DFT results

Crystal; System; Functional; Remark; Result
O vacancy in the vicinity of the a-InGaZn4O7/a-HfO2 interface; at a depth of 2.7 Å in amorphous InGaZn4O7 from interface 1, with 1 Ga and 3 Zn nearest neighbors; HISS; "one site in one model; one charge is only metastable; the glass itself may hold the carrier; includes a wider rearrangement of the stack; not converged with the cell's size; a lower structure may be missing; the same calculation in HSE06 missed its lab check"; "thermodynamic charge-state transition energy (+2/+1) measured from the valence band top of amorphous InGaZn4O7 4.22 eV; thermodynamic charge-state transition energy (+2/0) measured from the valence band top of amorphous InGaZn4O7 3.50 eV"
Ti replacing Zn, plus added H, near the interface of an amorphous Al2O3 layer on amorphous InGaZn4O7; at a depth of 2.3 Å in amorphous InGaZn4O7 from interface 1; HISS; "one site in one model; a metastable level in HSE06; the glass itself may hold the carrier; includes a wider rearrangement of the stack; a lower state of another sort isn't counted; the same calculation in HSE06 missed its lab check"; thermodynamic charge-state transition energy (+2/+1) measured from the valence band top of amorphous InGaZn4O7 3.38 eV